First-principles data

| Crystal | Space group | System | Method | Remark | Result |
|---|---|---|---|---|---|
| AlIr | Pm-3m | free-standing 0.42 nm thick (110) film, thickness of 2 atomic planes | PBEsol + non-self-consistent spin-orbit coupling on rescaled r2SCAN geometries | - | density of states at the Fermi level 0.920 states/(eV atom) |
| amorphous Co65Al35 | - | melt-quenched, begun with parallel moments | LDA on PBEsol geometries | one sample is partly crystalline; a learned potential made the glass | density of states at the Fermi level 1.2 states/(eV atom) |
| Ir | Fm-3m | free-standing 0.67 nm thick (111) film, slab of 3 atomic layers, ordered N adlayer (7.8 atoms/nm²) on the top surface | PBEsol + non-self-consistent spin-orbit coupling on rescaled r2SCAN geometries | - | density of states at the Fermi level (per atom of the conductor) 1.05 states/(eV atom) |
| WC | P-6m2 | free-standing 0.71 nm thick (0001) film, 5-atomic-layer slab with two W-terminated surfaces | RPBE on rescaled r2SCAN geometries | - | density of states at the Fermi level 0.313 states/(eV atom) |
| ZrAl3 | I4/mmm | randomly placed Al atoms on Zr sites, D0_23 structure, 2.9 defects per 100 lattice sites, i.e. 12% of the Zr sublattice | r2SCAN on PBEsol geometries | - | density of states at the Fermi level 0.28 states/(eV atom) |
| ScAl3 | Pm-3m | free-standing 1.18 nm thick (111) film, slab of 5 atomic layers, ordered O adlayer (3.5 atoms/nm²) on the top surface | PBEsol on rescaled r2SCAN geometries | - | density of states at the Fermi level (per atom of the conductor) 0.365 states/(eV atom) |
| Co | Fm-3m | free-standing 0.52 nm thick (100) film, thickness of 3 atomic planes | DFT-PBEsol | - | density of states at the Fermi level 1.58 states/(eV atom) |
| amorphous Mo30Si45N25 | - | melt-quenched | LDA on PBEsol geometries | a learned potential made the glass | density of states at the Fermi level 0.36 states/(eV atom) |
| CoSi2 | Fm-3m | free-standing 0.75 nm thick (110) film, 4 atomic layers | RPBE on rescaled r2SCAN geometries | - | density of states at the Fermi level 0.610 states/(eV atom) |
| TaN | P-6m2 | free-standing 1.14 nm diameter [2-1-10] nanowire, 28-atom Ta14N14 repeat unit | DFT-r2SCAN | magnetic here, unlike the bulk, perhaps spuriously | density of states at the Fermi level 0.143 states/(eV atom) |
| Ru2Al3 | I4/mmm | randomly placed Al vacancies, 12.0 per 100 lattice sites, or 20% of the Al sites | DFT-PBEsol | the lattice partly rebuilt itself on relaxing; a cell changed shape, which a film might not allow; not fully relaxed | density of states at the Fermi level 0.55 states/(eV atom) |
| Ru | P6_3/mmc | free-standing 0.43 nm thick (0001) film, thickness of 2 atomic planes | PBEsol + non-self-consistent spin-orbit coupling on rescaled r2SCAN geometries | - | density of states at the Fermi level 1.05 states/(eV atom) |
| VSi2 | P6222 | randomly placed V vacancies, 12.2 per 100 lattice sites, or 37% of the V sites | LDA on PBEsol geometries | - | density of states at the Fermi level 0.45 states/(eV atom) |
| AlRu | Pm-3m | free-standing 0.75 nm thick (100) film, 5-atomic-layer slab with two Al-terminated surfaces | RPBE on rescaled r2SCAN geometries | - | density of states at the Fermi level 0.199 states/(eV atom) |
| a-NbSi2 | - | prepared by the melt-quenching technique | r2SCAN on PBEsol geometries | a learned potential made the glass | density of states at the Fermi level 0.42 states/(eV atom); energy above the P6222 crystal 0.380 eV/atom |
| CuAl2 | I4/mcm | free-standing 3 nm thick (101) film, 48 atomic layers, both faces Al-terminated and cut 0.34 Å above the next Cu layer | PBEsol on rescaled r2SCAN geometries | - | density of states at the Fermi level 0.332 states/(eV atom) |